Computed values

We ran r²SCAN+rVV10 on an O atom (bonded to P, and to 2 Mo of the surface) of intact adsorbed BuPO3H2 on clean (110) surface of molybdenum (coverage 0.65 per nm²) and found that its r(O-P) is 1.53 angstrom, its O–Mo bond length to the surface is 2.25 angstrom and its vertical position with respect to the top non-H surface atom prior to adsorption is 1.8 angstrom.